First-principles data

GW (G0W0@HSE06) gives FeScF6 in #148 (on the lattice of FeAuF6) a theoretical band gap E_g of 8.75 eV.

LAK gives Mg6AlSn in P4/mmm a theoretical band gap E_g of 0.00 eV.

r²SCAN predicts that MoCoRh5In in #47 has a frequency of the lowest Γ-point optical mode (negative values denote imaginary frequencies) of 95.51 cm-1.

PET-MAD-S 1.6 (machine-learned potential) predicts that ordered Cs0.4Li0.6I in #12 (remark: without LO-TO splitting) has a highest Γ-point phonon frequency of 305 cm-1.

r²SCAN predicts that BeZnGe2N4 in #82 has a cell volume per atom of 10.2 A^3/atom.

mBEEF gives W3Mo3SnGe in #146 a DOS near E_F (about ±0.2 eV) of 0.481 states/eV per atom.

PBEsol gives MgHf3N in Pm-3m a cell volume per atom of 17.3 A^3/atom.

PBEsol gives CaMoO4 in P2/c (remark: doubtful: it relaxed to a cell whose proportions differ from the given one's by over 8%) a formation enthalpy of -2.55 eV/atom. Experiment gives CaMoO4 (I41/a) a formation enthalpy of -1541.4 kJ/mol (single crystal, 298 K).

LDA predicts that AgCd2InS4 in #121 (at 3 GPa) (remark: without LO-TO splitting) has a highest Γ-point phonon frequency of 336 cm-1.

HSE06 predicts that Sr2LaFeO6 in #225 (on the lattice of Ba2LaFeO6) has a net magnetization of 0.30 μB per atom.

HSE06+D3(BJ) gives GeBiTe3 in #148 a theoretical minimum vertical band gap of 0.626 eV and a directional harmonic mean hole mass ⟨1/m_h*⟩⁻¹ of 0.207 m₀.

HSEsol gives YNiB2 in Amm2 (+2.25% uniaxial strain along [100], other dimensions held) a DOS near E_F (about ±0.2 eV) of 0.342 states/eV per atom, a mean Fermi speed of 4.026 10⁵ m/s, a strain energy of 4.317 meV/atom and a σ (uniaxial, tension positive) of 4.493 GPa.